Calculated properties

crystal & case & method & remark & initial-state O 1s core-level shift (CLS) averaged over the 10 sites bonded to 1 In, 1 Ga and 1 Zn and referenced to the mean binding energy of all O sites [eV] \\
\hline
amorphous multicomponent oxide with In, Ga and Zn cations in a mole ratio of 1:4:1 & 102 O atoms, non-defective cell, melt-quench realization 6 & DFT-r2SCAN & not checked against measurements; a learned potential made the glass & -0.43 \\